Computed values

compound  symmetry  case  method  remark  result
Mg₂TiGeO₆  R3, no. 146  -  mBJ  -  harmonic average of the effective mass of holes over crystal directions 1.941 m_e
ordered Ta₀.₅Nb₀.₅W  Fm3̄m, no. 225  -  HSEsol  -  calculated bandgap energy 0.0 eV
Au₂AgCuIn₂  C2, no. 5  -  DFT (r2SCAN)  -  density of states within about 0.2 eV of the Fermi energy 0.246 states/eV per atom
AuLiCu₂  P4/mmm, no. 123  -  hybrid DFT (HSE06)  -  elastic-constant Debye temperature TD 264.1 K
Cs2AgNbSe4  Fddd  -  DFT (LDA)  doubtful: it includes the strain energy of another functional's geometry  heat of formation -0.9 eV per atom
LuSeCl  F4̄3m, no. 216  -  PBEsol+SOC  -  calculated bandgap energy 1.9 eV
SrPbC₄N₄S₄  C2, no. 5  -  hybrid DFT (HSE06)  -  calculated lowest direct bandgap 3.966 eV
Pd₃CuSn₂  P4/mmm, no. 123  -  DFT (PBEsol)  -  mean atomic volume 16 Å³ per atom
GdAsO4  I41/amd  +3.38% shear strain between [110] and [001]  DFT (PBEsol)  -  magnetic moment per atom 1.2 μB/atom
BeTe  Fm-3m  -  MACE-MPA-0 (machine-learned potential)  -  total energy per atom referenced to the zinc-blende (B3) structure 476.9 meV atom⁻¹
ordered Hg₀.₂₅Zn₀.₇₅Te  P4̄3m, no. 215  -  DFT (r2SCAN)  -  minimum optical phonon frequency ω_min at the Γ point (imaginary modes negative) 33.78 cm-1; Δn (ne − no) 0.000
Cu₂HgPbSe₂Te₂  Fmm2, no. 42  -  DFT (LDA)  -  density of states within about 0.2 eV of the Fermi energy 0.245 states/eV per atom